{"formula": "La-Pd compound LaPd5", "sg": "P6/mmm", "xc": "PBEsol", "resistivity at 300 K of a square wire 8 nm wide [μΩ cm]": 42.1}
{"formula": "sodium germanide (NaGe)", "sg": "P4/mmm", "xc": "r2SCAN, from the optical spectrum", "plasma energy of the free electrons [eV]": 8.34}
{"formula": "magnesium titanium oxide (Mg2TiO4)", "sg": "Cmmm", "measured": "Mg2TiO4 (cubic, Fd-3m): refractive index = 1.959 (at 589 nm)", "xc": "r2SCAN, of the electrons alone, at long wavelengths", "refractive index": 1.933, "birefringence": 0.380}
{"formula": "calcium niobium vanadium oxide (CaNbVO6)", "sg": "P1", "xc": "PBEsol", "density [g/cm³]": 4.02}